Calculated properties

DFT-HSE06 gives a neutral Al interstitial in Sc2Ga5Al [Pbam] (32-atom cell) a DOS within ~0.4 eV of EF of 0.342 states/eV per atom.
DFT-PBEsol gives a neutral Pt-on-Ge antisite (3-fold site) in La3Pt2Pd2Ge4 [Immm] (33-atom cell) a DOS within ~0.4 eV of EF of 0.665 states/eV per atom.
WC predicts that Pb substituting for Mo (6-fold site) in WMo9Ge6 [C2] (1 in 18) has a DOS within ~0.4 eV of EF of 0.761 states/eV per atom.
DFT (LDA) gives substitutional Cl on the S site in ordered Ti2CS0.5Se0.5 [P-6m2, hexagonal] (1 out of 4) a DOS within ~0.4 eV of EF of 0.359 states/eV per atom.
DFT-HSE06 predicts that substitutional Pb on the Al site in Ca2Cu4Zn3Al [P-4m2, tetragonal] (1 out of 4) (remark: doubtful: the cells may differ in a second way, such as a distortion that only some of them made, so their differences needn't come from the stated change) has a DOS within ~0.4 eV of EF of 0.371 states/eV per atom.
DFT-r2SCAN predicts that Ti4ZnN2 [Cmcm, orthorhombic] has a DOS within ~0.4 eV of EF of 0.434 states/eV per atom.
GAM predicts that Ir substituting for Pt in BaMgPt2Zn [I-4m2] (1 in 10) has a DOS within ~0.4 eV of EF of 0.364 states/eV per atom.
DFT-HSE06 gives HfRhNiZn [I-4m2, tetragonal] a DOS within ~0.4 eV of EF of 0.290 states/eV per atom.